Calculated properties

Q: What does r²SCAN give for a (112̄0)-oriented surface of silver subfluoride (Ag₂F) (4.4 Å thick)?
A: The surface formation energy is 0.8 J m-2.

Task: estimate the LDA result for arsenic(III) sulfide (As₂S₃) in C2/m, monoclinic.
Answer: computed widest gap in the density of states around EF 0.755 eV and computed E_LUMO − E_HOMO 0.755 eV
Experiment gives As2S3 (amorphous) an optical gap of 2.35 eV.

Task: estimate the PBEsol result for a neutral selenium vacancy defect (site 1 of 2) in Sc₄Se₃Te₃ in P1, triclinic (30-atom simulation cell).
Answer: mean outward NN displacement Δr around the defect 0.517 Å and maximum host-atom displacement 0.888 Å

Q: What does GLLB-SC give for the (010) surface of AlBN2 in Cm (5.3 Å film)?
A: The computed minimum vertical band gap is 4.463 eV.